Formula  Symmetry  Case  Functional  Remark  Result  experimental value
(11-20)-oriented Sn2AsI surface  #166  t_film = 6.4 Å  DFT (LDA)  -  avg. NN distance rNN 2.878 Å; z_max − z_min of the slab's atomic positions 4.228 Å; shortest interatomic distance 2.734 Å  -
TaVO5  P21/m  (010) surface, 9.3 Å film  r2SCANh  -  theoretical electronic band gap 2.36 eV  -
(110)-oriented β-Y2Si2O7 surface  -  t_film = 10.8 Å  MACE-MPA-0+D3(BJ) (machine-learned potential)  -  surface energy per unit area 1.24 J/m2  -
gallium aluminum indium oxide Ga2AlInO6  #146  -  SevenNet-0+D3(BJ) (machine-learned potential)  -  transverse sound velocity vt of the polycrystalline aggregate 3.615 km/s; Debye temperature from elastic constants 555.3 K  -
Ga3As2P  #119  neutral gallium vacancy (next to 2 As and 2 P), pure-element reservoirs, 30-atom supercell  DFT-r2SCAN  -  E_form 4.23 eV  -
hcp Mg  P63/mmc  (0001) surface, 10.3 Å film  EAM (force field)  -  surface energy per unit area 0.36 J/m2  Mg (P63/mmc): mean surface energy = 0.79 J/m²
cadmium fluoride CdF2  -  (111)-oriented slab, thickness ≈ 10 Å  DFT-r2SCAN  -  conduction band minimum below the vacuum level 4.58 eV  -
sodium silver oxide NaAgO  #139  (110) surface, t_film = 13.2 Å  PBE+D3  -  theoretical direct gap Eg,dir 1.534 eV  -
tungsten molybdenum sulfide WMoS4  -  2D slab  DFT-PBE  -  conduction band minimum below the vacuum level 4.14 eV  -
Cd2AsP3  #5  neutral antisite phosphorus on the cadmium sublattice, 24 atoms per supercell  DFT-r2SCAN  -  theoretical widest gap in the density of states around EF 0.360 eV; theoretical HOMO-LUMO gap 0.000 eV  -
(110)-oriented SrCO3 surface  #62  t_film = 8.4 Å  PBEsol+D3(BJ)  -  valence band maximum below the vacuum level 5.14 eV  -
lithium niobium bismuth oxide Li2NbBiO6  #148  -  DFT-PBEsol  -  C13 92.95 GPa; C33 207.2 GPa; C44 90.54 GPa; isotropic Poisson ratio (VRH) 0.247; polycrystalline longitudinal sound velocity 6.149 km/s; transverse sound velocity vt of the polycrystalline aggregate 3.564 km/s  -
SiCO4  #20  -  DFT-PBE  -  electron band mass 0.57 m_e  -
pyrite-type PdAs2  -  tin substitutional on arsenic, 1 in every 16 substituted  DFT-PBE  -  energy of substitution 0.39 eV  -
Si8C7Ge  Pm  B substituting for Si (site 1 of 8), 1 in 16  DFT-r2SCAN  -  electronic density of states near the Fermi level (within about 0.4 eV) 0.014 states/eV per atom  -
cubic Ag2O  #224  fluorine substitutional on oxygen, 1 in every 8 substituted  DFT (LDA)  doubtful: it includes the strain energy of another functional's geometry  energy of substitution 0.28 eV  -